r²SCAN + SOC gives p-type transport in BiO(NO3) [Aem2] (remark: The holes are so heavy that they may hop rather than move in bands, which the calculation assumes) an absolute Seebeck coefficient S(T = 900 K) at doping level N = 1e+18 cm⁻³ of 861 uV/K, an absolute Seebeck coefficient S(T = 900 K) at doping level N = 1e+19 cm⁻³ of 663 uV/K, an absolute Seebeck coefficient S(T = 900 K) at doping level N = 1e+20 cm⁻³ of 464 uV/K and an absolute Seebeck coefficient S(T = 900 K) at doping level N = 1e+21 cm⁻³ of 264 uV/K.
HSE06 + SOC predicts that electrons in the conduction band of ZnIn2TeS3 [P1] has an absolute Seebeck coefficient S(T = 900 K) at doping level N = 1e+18 cm⁻³ of -438 uV/K, an absolute Seebeck coefficient S(T = 900 K) at doping level N = 1e+19 cm⁻³ of -247 uV/K and an absolute Seebeck coefficient S(T = 900 K) at doping level N = 1e+20 cm⁻³ of -100 uV/K.
HSE06 + SOC gives electrons in the conduction band of Na2Ca2(CO3)3 [Amm2] an absolute Seebeck coefficient S(T = 900 K) at doping level N = 1e+18 cm⁻³ of -596 uV/K, an absolute Seebeck coefficient S(T = 900 K) at doping level N = 1e+19 cm⁻³ of -399 uV/K, an absolute Seebeck coefficient S(T = 900 K) at doping level N = 1e+20 cm⁻³ of -209 uV/K and an absolute Seebeck coefficient S(T = 900 K) at doping level N = 1e+21 cm⁻³ of -62 uV/K.
HSE06 + SOC gives electrons in the conduction band of RuAl2 [I4/mmm] an absolute Seebeck coefficient S(T = 900 K) at doping level N = 1e+18 cm⁻³ of 176 uV/K, an absolute Seebeck coefficient S(T = 900 K) at doping level N = 1e+19 cm⁻³ of 47 uV/K, an absolute Seebeck coefficient S(T = 900 K) at doping level N = 1e+20 cm⁻³ of -360 uV/K and an absolute Seebeck coefficient S(T = 900 K) at doping level N = 1e+21 cm⁻³ of -214 uV/K.